Simulation summary

| Formula | System | Functional | Remark | Result |
|---|---|---|---|---|
| the reaction cyclo[C(C)CCHCHCH]* → CCHCHCHCC* on Al/Ni-terminated NiAl(110) | - | r2SCAN+rVV10//rev-vdW-DF2 | not checked against measurements | energy of reaction with all species adsorbed separately 0.05 eV |
| bond scission of adsorbed CH$_2$CHCH$_2$ that gives CH$_2$CHCH* and H* on molybdenum (110) | - | RPBE//rev-vdW-DF2 | not checked against measurements | energy of reaction with all species adsorbed separately -0.35 eV |
| reaction MoH2Cp2* → MoHCp2* + H* on Mo/N-terminated β-Mo2N(001) | - | r2SCAN+rVV10//rev-vdW-DF2 | this method puts whole depositions too far uphill | energy of reaction with all species adsorbed separately 0.29 eV |
| H-covered Si(001)-2×1, strained by +3.0% in its plane | reaction H* + H* → H2(g) (recombinative desorption) at neighbouring atoms of two dimers in one row (Si-H and Si-H), 2.51 nm² cell | HSE06-D3(BJ)//r2SCAN+rVV10 | not checked against measurements | E$_{rxn}$ to fully separated products 2.28 eV; energy change of reaction up to the adsorbed products 2.21 eV; energy required to desorb the gaseous product 0.07 eV |
| bare Ru(0001) | reaction MoO2Cl2 → MoO2Cl* + Cl* at a full inhibitor layer of aniline (bound by aniline → C6H6N* + ½ H2; 1.9 per nm²), less one molecule per cell,, 1.57 nm² cell | optB88-vdW//r2SCAN+rVV10 | not checked against measurements | energy of the adsorbed products relative to the separated reactants -3.42 eV |
| non-crystalline SiO$_2$ with 4.1 surface OH groups per square nanometer | reaction C2H2N3* + H* → triazole at a full inhibitor layer of 1,2,4-triazole (bound by triazole + OH* → C2H2N3* + H2O; 3.4 per nm²), 1.45 nm² supercell | HSE06-D3(BJ)//r2SCAN+rVV10 | r2SCAN+rVV10 missed its lab check on layers' densities and losses; one patch of a glass that a learned potential made; the slab has a lower form | E$_{rxn}$, separated final state 1.97 eV |
| Rh(C$_2$H$_4$)$_2$(acac)* → Rh(C$_2$H$_4$)$_2$* + acac* on Rh(111) | acac: acetylacetonate | RPBE//rev-vdW-DF2 | this method puts whole depositions too far uphill | energy of reaction with all species adsorbed separately -0.17 eV |
| cyclo[CH(SiH$_3$)CHCHCHCH]* → Cp* + SiH$_3$* on Ni-terminated δ-Ni$_2$Si(100) (* = adsorbed, axes b < a < c) | - | optB88-vdW//rev-vdW-DF2 | not checked against measurements | energy of reaction with all species adsorbed separately -0.18 eV |
| clean W(110) surface | reaction HfCp2Me2 → Hf(C5H5)2Me* + Me* (HfCp2Me2 = bis(cyclopentadienyl)dimethylhafnium) at a full inhibitor layer of 3-hexyne (bound by hexyne → C6H9* + ½ H2; 3.4 per nm²), less one molecule per cell,, 1.48 nm² supercell | r2SCAN+rVV10 | not checked against measurements; other bonds change too | energy of the adsorbed products relative to the separated reactants 0.44 eV |
| clean TiN (100) facet | reaction [C4H9S]* + MoOCl4 → Cl* + [C4H9S]MoOCl3* at a full inhibitor layer of butanethiol (bound by BuSH → C4H9S* + ½ H2; 5.6 per nm²), less one molecule per cell,, 1.78 nm² supercell | rev-vdW-DF2//r2SCAN+rVV10 | not checked against measurements; other bonds change too; the reference layer relaxed to a lower form | net reaction energy with reactants and products at infinite separation 0.40 eV |
| fragmentation SiH$_3$SiH$_2$(a) → SiH$_3$(a) + SiH$_2$(a) on (210)-oriented TiSi with silicon termination (axis convention b < c < a) | - | optB88-vdW//rev-vdW-DF2 | not checked against measurements | energy of reaction with all species adsorbed separately 0.29 eV |
| otherwise adsorbate-free Si(001)-(2×1) | reaction SiH3* → SiH2* + H* (decomposition of an adsorbed fragment; the group's H moves to a surface Si atom that is three or more bonds from its site, and its Si atom bonds to a surface Si atom that is two bonds from its site) at the two atoms of one dimer (Ge-SiH3 and Ge-H), 2.36 nm² surface cell | RPBE//r2SCAN+rVV10 | not checked against measurements; a bare dimer is flat rather than buckled in some state | reaction energy, E(products) − E(reactants) -0.32 eV; ΔE$_r$ to the product at the lowest-energy site found -0.74 eV |